Computed values

The (10-10) surface of AgLiCl2 [R-3m] (8.6 Å film) was studied in r2SCAN, where its IP equals 6.18 eV.

Within revPBE+D3(BJ), Ge substituting for As (site 2 of 3) in In3Ga2AlAs6 [P-4m2] (1 in 12) (remark: doubtful: it includes the strain energy of another functional's geometry) is found to have a substitutional energy of 1.07 eV.

Within PBEsol, the As1 B1 Co2 W2(100) surface [Pmn21] (3.4 Å thin film) is found to have an average nearest-neighbor distance of 2.160 Å, a height difference between the highest and lowest nuclei in the film of 2.899 Å and a minimum distance between any two atoms of 1.928 Å.

Within revPBE, the anatase-type zirconium(IV) oxide(110) surface (5.7 Å thin film) is found to have a CBM depth below vacuum of 2.82 eV. As measured, ZrO2 (phase not stated) has an electron affinity of 2.5 eV.

Substitutional F on the O site (next to 3 Ca and 3 Sr) in Ca1 O3 Sr2 [P-3m1] (-2.4% biaxial strain in the (0001) plane (cubic {111}), 1 in 12 substituted) was studied in HSE06, where its computed maximum gap around the Fermi energy equals 4.507 eV and its computed HOMO-LUMO energy gap ΔE_HL equals 0.000 eV.

hafnium titanate (HfTiO4) [C2] was studied in PBE, where its cell volume per atom equals 12.9 Å³ per atom.

Within optB88-vdW, willemite-II Si3N4 [I-43d] is found to have a computed maximum gap around the Fermi energy of 4.213 eV and a computed HOMO-LUMO energy gap ΔE_HL of 4.213 eV. Experiment gives Si3N4 (amorphous) a band gap of 5.0 eV (stoichiometric).

The (110) surface plane of zircon (ZrSiO4) (7.0 Å thin film) was studied in PBE, where its IP equals 7.81 eV.